Calculated properties

Task: estimate the r2SCAN+rVV10 result for InGeS (R-3m, no. 166).
Answer: enthalpy of formation -0.5 eV atom⁻¹

Q: What does r2SCAN give for Al5CN4 (R3m)?
A: The incompressibility is 196 GPa.

Task: estimate the linear response in r2SCAN result for LaBi2 (C2/m, no. 12).
Answer: EPC constant λ calculated with r2SCAN 0.46

Task: estimate the r2SCAN result for MoN (Pm-3m).
Answer: magnetization M 0.0 μB/atom

Task: estimate the PBEsol result for TaCu3 (P4/mmm, no. 123).
Answer: incompressibility 176 GPa

Task: estimate the r2SCAN+rVV10 result for Ca2PbGeTe4 (Pm, no. 6).
Answer: calculated Eg 1.2 eV

Task: estimate the r2SCAN+rVV10 result for Ag3NOF10(1-10) (P1, no. 1) (remark: may be polar).
Answer: γ_surf 0.2 J m⁻²

Task: estimate the r2SCAN result for RbZn2Sb2 (P-3m1).
Answer: magnetization M 0.0 μB/atom

Q: What does r2SCAN, from the optical spectrum give for Ba6Bi3O2 (I4/mmm)?
A: The plasma frequency of the Drude term is 1.60 eV.

Task: estimate the r2SCAN's bands fitted to HSE06's (with spin-orbit coupling) result for Mg2HgCdSe4 (I-42m, no. 121).
Answer: Eg of the adopted band structure in HSE06 with spin-orbit interaction 1.88 eV

Q: What does r2SCAN+U, harmonic give for Li4MoO5 (C2/c, no. 15)?
A: The r2SCAN+U frequency of the lowest zone-center optical mode (imaginary reported as negative) is -145 cm^-1, the r2SCAN+U wavenumber of the highest optical mode at Γ excluding the non-analytical term is 823 cm^-1, the lowest vibrational frequency among modes that double the unit cell (r2SCAN with Hubbard U, negative for an unstable mode) is -141 cm^-1, the largest imaginary phonon frequency (r2SCAN+U, reported as negative, 0 if none) is -145 cm^-1 and the maximum phonon frequency (r2SCAN+U) is 836 cm^-1.

Q: What does r2SCAN+rVV10 give for the (100) surface of Ag2SnTeSe2 (Cmc21)?
A: The E_vac − E_VBM is 5.4 eV.

Q: What does r2SCAN give for YZr2Co2NiSb3 (Imm2, no. 44)?
A: The enthalpy of formation is -0.8 eV atom⁻¹.

Task: estimate the HSE06 result for CsBa2Br5 (Cmcm).
Answer: calculated Eg 5.7 eV

Task: estimate the r2SCAN result for SnSiO4 (Cmcm, no. 63).
Answer: volumetric mass density 4.96 g cm⁻³, E_compound − E_competing phases 118 meV/atom and cohesion energy 5.54 eV atom⁻¹

Task: estimate the phonons at Γ and the response to a field (r2SCAN+rVV10) result for BiGeTe3 (P-31m, no. 162) (temperature: 900, bands: hse06, carriers: holes, doping: 19).
Answer: low-frequency dielectric constant used as input to AMSET 28.4 and effective phonon energy for polar optical scattering 14 meV